When Li8CdSn4Te3S10 in C2 is calculated with r²SCAN, the crystal density is 3.51 g cm⁻³, the energy relative to competing phases is 15 meV per atom and the crystal binding energy relative to isolated atoms is 3.37 eV/atom.
In experiments on Hg(NO3)2 (phase not stated), the density is 4.3 g/cm³ (298 K). When Hg(NO3)2 in P-3 is calculated with r²SCAN+D4, the crystal density is 4.80 g cm⁻³.